Within DFT (r2SCAN), the (110) surface of SiO2 (space group I-42d) is found to have a surface energy of 2.27 J m-2. Experimentally, SiO2 (phase not stated) has a mean surface energy of 0.2577 J/m² (powder, filler surface in air, sum of dispersion and polar components, gravimetric wetting measurement).
Within hybrid DFT (HSE06), ordered Ba$_{0.5}$Ca$_{0.5}$O$_{2}$ (space group C2/m, monoclinic) is found to have a computed smallest direct gap of 4.11 eV, a computed band gap with SOC of 4.08 eV, a mass density of 4.64 g/cm³ and a formation energy with respect to competing phases of 82 meV atom⁻¹.
Within DD-RSH-CAM with spin-orbit coupling, RbTl$_{3}$Cl$_{2}$F$_{2}$ (space group R$\bar{3}$m, rhombohedral) is found to have a computed minimum direct energy gap less the fundamental gap with the dielectric-dependent range-separated hybrid DD-RSH-CAM of 0.04 eV.
SrPbIn2Ge8N14 (space group P1) was studied in DD-RSH-CAM with spin-orbit coupling, where its computed E$_{gap}$ equals 3.24 eV.
NdCoSi (space group P4/nmm, tetragonal) was studied in r²SCAN+rVV10, where its compression modulus equals 74 GPa.
Within DFT (r2SCAN), a (01$\bar{1}$5)-oriented Rh$_{2}$CuGa$_{4}$ surface (space group R$\bar{3}$m, rhombohedral) is found to have a work function of 4.63 eV.
Within DFT (r2SCAN), the (010) surface of BeS (space group Cc) is found to have a surface energy of 0.47 J m-2.
Within HSEsol, Zn$_{29}$GeTe$_{24}$S$_{6}$ (space group C2, monoclinic) is found to have a computed E$_{gap}$ of 1.76 eV.